Within ωB97X, PbO [F-43m] is found to have a calculated E_gap of 4.88 eV. When PbO (tetragonal, P4/nmm) is measured, the band gap is 1.9 eV (indirect).

Ir4BSi [C2/m] was studied in HSE06 hybrid DFT, where its calculated E_gap equals 0.00 eV.

Within r2SCANh, SnI3Br [Pmn2_1] is found to have a calculated E_gap of 2.85 eV.

Within HSEsol, CdTaNi2 [P4/mmm] is found to have a calculated E_gap of 0.00 eV.

BaMn2F6 [P-31m] (spins up-up-down) was studied in B3PW91, where its calculated E_gap equals 4.99 eV.

Within r2SCAN+D3(BJ), ordered TiS1.5Te0.5 [P3m1] (at 2 GPa) is found to have a calculated E_gap of 0.00 eV.

Within HSE06 hybrid DFT, Ba5Hf4O13 [I4/mmm] (+1% uniaxial strain along [001]) is found to have a calculated E_gap of 5.16 eV.

CsMg2Ca2As3 [Pmmm] was studied in vdW-DF, where its calculated E_gap equals 0.78 eV.